Calculated properties

orthorhombic perovskite sodium metatantalate [Pnma, #62] by r²SCAN with spin–orbit coupling -> valence spin splitting 0.00 meV, valence spin splitting coefficient α 0.00 eV Å, conduction spin splitting 0.00 meV, conduction spin splitting coefficient α 0.00 eV Å
NaRa4CuO4(CO3)2 [I-42m] by r²SCAN with spin–orbit coupling -> valence spin splitting 0.00 meV, conduction spin splitting 0.00 meV